{"formula": "interface between Pd₂B and β-Ga₂O₃ (100)", "xc": "DFT-r2SCAN", "interfacial energy σ [J/m²]": 1.43}
{"formula": "P-3m1 BaMg₂Sb₂ (0001)/P4/nmm BaZrN₂ (001) junction", "xc": "r2SCAN+rVV10 with HSE06 band edges", "band offset VBM(BaMg₂Sb₂) − VBM(BaZrN₂) [eV]": 1.03, "band offset CBM(BaMg₂Sb₂) − CBM(BaZrN₂) [eV]": 0.21}
{"formula": "Amm2 SrNb₆O₁₆ (010) contacted by Cmcm BaPd (111)", "xc": "r2SCAN+rVV10 with HSE06 band edges", "remark": "this method failed a lab check: a barrier's change between two metals on one substrate", "Schottky barrier height for electrons [eV]": 0.01, "Schottky barrier height for holes [eV]": 3.13}
{"formula": "LaAl0.75Sc0.25O3/LaGaO3 on LaGaO3(001)", "xc": "a dielectric-dependent hybrid+SOC", "band offset VBM(LaAl₀.₇₅Sc₀.₂₅O₃) − VBM(LaGaO₃) [eV]": 0.095, "calculated band gap of LaAl₀.₇₅Sc₀.₂₅O₃ [eV]": 6.087, "calculated band gap of LaGaO₃ [eV]": 5.822}